* Cd3Hg2S4Te (Imm2), neutral Hg vacancy (next to 4 S), 30-atom cell, from the pure elements: r2SCAN+D3(BJ) ΔEf 2.77 eV
* (0 0 1) NbVO₄ surface (#12), 6.2 Å film: DFT-PBEsol E_surf 0.81 J/m²
* β-trisilicon tetranitride, Nb(Si) defect, 8.33% Nb: r2SCANh (remark: doubtful: differences from other cells or methods may come from unequal k-meshes, smearings or other settings) maximum site-projected spin moment 0.469 μB
* InGaTe2 (P-3m1), sheet, 1 layer: HISS computed minimum direct energy gap 2.444 eV
* Co₂Te₂ClBr (#25), freestanding sheet, 2 layers: r2SCAN+rVV10 cleavage energy 0.33 J/m²
* (0 1 0) Sn₂CuPdLa surface (#11), 6.7 Å film: AM05 density of states within about 0.2 eV of the Fermi energy 0.792 states/eV per atom
* La2PtPd2 (Immm), (001) surface, 12.1 Å film: DFT (LDA) work function Φ 2.53 eV
* CaAsN (#11), v(N)[0] defect, 48-atom cell, from the pure elements: PBEsol+D3(BJ) (remark: doubtful: it includes the strain energy of another functional's geometry) ΔEf 0.94 eV
* Ruddlesden-Popper ZrBa₂O₄, Lu(Ba) defect, 1 in 10: BLYP (remark: doubtful: it includes the strain energy of another functional's geometry) substitution energy 1.49 eV
* CuSO₃ (#12), v(Cu)[0] defect, 30-atom cell: HSE03 computed widest band gap in the vicinity of the Fermi level 2.211 eV, computed gap between the highest occupied and lowest unoccupied levels 0.594 eV, net spin magnetization integrated over the cell 1 μB, maximum site-projected spin moment 0.732 μB
* Zr₅Sc₃N₈ (#166), O(N) defect (next to 3 Sc and 3 Zr), 1 in 16: SevenNet-l3i5 (machine-learned potential) substitution energy -1.86 eV
* Zn₃Mg₃Ca₈ (#38): DFT-r2SCAN average distance from Zn to its 12 nearest neighbors 3.347 Å
* (11-20) WTa₂N₃ surface (#187), 5.8 Å film: DFT-PBEsol E_surf 2.80 J/m²
* (1 0 0) tetragonal molybdenum monoboride surface, 6.2 Å film: HSE12s computed VBM–CBM gap 0.00 eV; vs measured: bulk MoB (α, I41/amd): band gap 0 eV (metallic, no gap)
* PtHf₂S₆ (#12): rev-vdW-DF2 average volume per atom 20.9 Å^3/atom
* Ti₂PSe₂ (#166), freestanding sheet, 1 layer: HSE06+D3(BJ) computed VBM–CBM gap 0.00 eV
* SnPb₃TeSSe₂ (#12): SCAN (remark: doubtful: it includes the strain energy of another functional's geometry) energy of mixing ΔE_mix (reference states: Pb₃SnS₂Se₂ and Pb₃SnTe₂Se₂, both in space group R-3m) 23.81 meV atom⁻¹
* Ti₅Hf₃Si₈ (#6), Sb(Si) defect (site 4 of 8), 1 in 16: DFT-r2SCAN density of states within about 0.4 eV of the Fermi energy 0.369 states/eV per atom
* Pb₃MgTeS₂Se (#1): DFT-r2SCAN (remark: doubtful: it includes the strain energy of another functional's geometry) ΔHf -0.76 eV atom⁻¹
* (1 0 0) Na₄OI₂ surface (#139), 11.6 Å film: r2SCAN+D4 IP 4.49 eV
* RuTi₂B₂ (#127): DFT (LDA) density of states within about 0.4 eV of the Fermi energy 0.275 states/eV per atom
* MoTi₅ (#2): r2SCAN+SOC average volume per atom 16.8 Å^3/atom
* Sn₃GaPt₄Ca₂ (#115), v(Ca)[0] defect, 30-atom cell: r2SCAN+SOC density of states within about 0.4 eV of the Fermi energy 0.495 states/eV per atom
* (0 0 1) CdPb₄S₅ surface (#87), 8.8 Å film: MS-PBEl electron affinity (EA) 3.14 eV
* ScCu9Ga2 (R-3m), Al substituting for Ga, 1 in 8: DFT-PBEsol substitution energy -0.34 eV
* (1 1 1) L12 Ir₃Ti surface (#221), 4.4 Å film: DFT (LDA) (remark: doubtful) density of states within about 0.2 eV of the Fermi energy 0.794 states/eV per atom
* Al₃B₂As₅ (#44): DFT-HSE06 computed VBM–CBM gap 1.34 eV
* TaSe₂H (#160), freestanding sheet, 2 layers: LAK IP 5.99 eV
* iridium monoboride (IrB) (#63), (1 0 0) slab, 10.1 Å film: DFT-r2SCAN work function Φ 4.98 eV
* Ir2PdSi2 (P4/mbm), (100) surface, 7.0 Å film: DFT-HSE06 (remark: doubtful: it includes the strain energy of another functional's geometry) E_surf 2.26 J/m²
* Cs4RbCuSb2 (R-3m): DFT (LDA) average electron effective mass 0.17 m_0
* Mg3MnO4 (I4/mmm), (100) surface, 10.6 Å film: DFT-HSE06 (remark: not the ground state) mean NN distance 2.099 Å, separation of the film's two opposite outermost atomic planes 8.661 Å, minimum nearest-neighbour distance 2.066 Å